Simulation summary

CuSrCl<sub>4</sub> in No. 140 by PET-OMat-S (machine-learned potential) → ΔH<sub>f</sub> -1.6 eV atom⁻¹
BiAu in No. 194 by r2SCAN meta-GGA → ΔH<sub>f</sub> 0.0 eV atom⁻¹
GaAgSc in No. 189 by HSE06 hybrid DFT (remark: doubtful: it includes the strain energy of another functional's geometry) → ΔH<sub>f</sub> -0.4 eV atom⁻¹
ZnNiTi<sub>4</sub> in No. 123 by SevenNet-0 (machine-learned potential) (remark: doubtful: it relaxed to a cell whose proportions differ from the given one's by over 8%) → ΔH<sub>f</sub> -0.3 eV atom⁻¹
SnPb<sub>6</sub>Se<sub>2</sub>Te<sub>5</sub> in No. 107 by DFT-LDA (remark: doubtful: it includes the strain energy of another functional's geometry) → ΔH<sub>f</sub> -0.4 eV atom⁻¹
Y<sub>4</sub>C<sub>2</sub>Te in No. 166 by r2SCAN meta-GGA → ΔH<sub>f</sub> -0.8 eV atom⁻¹
La3ScO6 in Amm2 by optPBE-vdW (remark: doubtful: it includes the strain energy of another functional's geometry) → ΔH<sub>f</sub> -3.7 eV atom⁻¹
Co2Al3 in R-3m by MACE-MPA-0 (machine-learned potential) → ΔH<sub>f</sub> -0.2 eV atom⁻¹
Fr<sub>2</sub>GeP<sub>2</sub> in No. 72 by r2SCAN meta-GGA → ΔH<sub>f</sub> -0.5 eV atom⁻¹
Re<sub>2</sub>SSe<sub>2</sub>Te in No. 2, atomically thin sheet, number of layers: 1 by r2SCAN+D3(BJ) → ΔH<sub>f</sub> -0.4 eV atom⁻¹
Ag<sub>2</sub>ThRb<sub>2</sub>Se<sub>4</sub> in No. 12 by SevenNet-l3i5 (machine-learned potential) → ΔH<sub>f</sub> -1.1 eV atom⁻¹
IrAsTe in P21/c by TM (remark: doubtful: it includes the strain energy of another functional's geometry) → ΔH<sub>f</sub> -0.4 eV atom⁻¹
MnNi2Al3 in P4/mmm by HSE06 hybrid DFT (remark: doubtful: it includes the strain energy of another functional's geometry) → ΔH<sub>f</sub> -0.5 eV atom⁻¹
Ga<sub>6</sub>As<sub>5</sub>Sb in No. 8 by MACE-MPA-0 (machine-learned potential) → ΔH<sub>f</sub> -0.2 eV atom⁻¹
KLi2SbSe4 in I-42m by PET-OMAD-S (machine-learned potential) → ΔH<sub>f</sub> -0.8 eV atom⁻¹
Pb2AlBiO6 in Fm-3m by SevenNet-l3i5 (machine-learned potential) → ΔH<sub>f</sub> -1.4 eV atom⁻¹
NbRhSe<sub>2</sub>Te<sub>2</sub> in No. 6, atomically thin sheet, number of layers: 1 by HSE06+D3(BJ) (remark: doubtful: it includes the strain energy of another functional's geometry) → ΔH<sub>f</sub> -0.5 eV atom⁻¹
Magnéli phase Ti6O11 in P-1 by r2SCAN+D3(BJ)-ATM (remark: doubtful: it includes the strain energy of another functional's geometry) → ΔH<sub>f</sub> -3.3 eV atom⁻¹; vs experiment: formation enthalpy = -5248.1 kJ/mol (298 K)
Sc<sub>6</sub>Se<sub>5</sub>S in No. 12 by r2SCAN-L (remark: doubtful: it includes the strain energy of another functional's geometry) → ΔH<sub>f</sub> -1.8 eV atom⁻¹
Cd4STe3 in Pmn21 by r2SCAN meta-GGA → ΔH<sub>f</sub> -0.6 eV atom⁻¹
PtCo<sub>4</sub>Ir<sub>3</sub> in No. 99 by r2SCAN meta-GGA → ΔH<sub>f</sub> 0.1 eV atom⁻¹
AuAgCs<sub>8</sub>Br<sub>6</sub> in No. 71 by MS-B86bl (remark: doubtful: it includes the strain energy of another functional's geometry) → ΔH<sub>f</sub> -1.4 eV atom⁻¹
NiCoSc<sub>4</sub>Mg<sub>4</sub> in No. 65 by mBEEF (remark: doubtful: it includes the strain energy of another functional's geometry) → ΔH<sub>f</sub> -0.2 eV atom⁻¹
Al<sub>2</sub>Ta<sub>3</sub> in No. 127 by HSE06 hybrid DFT (remark: doubtful: it includes the strain energy of another functional's geometry) → ΔH<sub>f</sub> -0.3 eV atom⁻¹
ZnSn<sub>3</sub>O<sub>4</sub> in No. 38, atomically thin sheet, number of layers: 1 by SevenNet-0+D3(BJ) (machine-learned potential) → ΔH<sub>f</sub> -1.2 eV atom⁻¹
Ba<sub>2</sub>PI in No. 166 by vdW-DF-C09 (remark: doubtful: it includes the strain energy of another functional's geometry) → ΔH<sub>f</sub> -1.8 eV atom⁻¹
AlFeRuTi in No. 216 by r2SCAN meta-GGA → ΔH<sub>f</sub> -0.5 eV atom⁻¹
W<sub>4</sub>C<sub>3</sub>Si in No. 194 by DFT (PBEsol) → ΔH<sub>f</sub> 0.1 eV atom⁻¹
Ba4Sr2Ca3 in C2/m by vdW-DF2 (remark: doubtful: it includes the strain energy of another functional's geometry) → ΔH<sub>f</sub> 0.0 eV atom⁻¹
Pb<sub>4</sub>Sr<sub>2</sub>TeSe<sub>5</sub> in No. 5 by PET-OMat-S (machine-learned potential) → ΔH<sub>f</sub> -1.0 eV atom⁻¹
MoVSi in No. 189 by BLYP (remark: doubtful: it includes the strain energy of another functional's geometry) → ΔH<sub>f</sub> -0.2 eV atom⁻¹
GaY<sub>3</sub>Se<sub>6</sub> in No. 36 by AM05 (remark: doubtful: it includes the strain energy of another functional's geometry) → ΔH<sub>f</sub> -1.6 eV atom⁻¹